## IrPtO4 (P-3m1), -0.8% biaxial strain in the (0001) plane
r2SCAN+rVV10 results
cell volume per atom: 11.4 Å3/atom

## rutile hafnium dioxide
HSE06@PBE results
calculated Eg: 5.84 eV
experiment: HfO2 (phase not stated): band gap = 5.8 eV (approximate value)

## Sn2TiS6 (P-3m1)
DFT-HSE06 results
calculated Eg: 1.18 eV

## Ge4Se3Te (Pm)
rev-vdW-DF2 results
cell volume per atom: 24.9 Å3/atom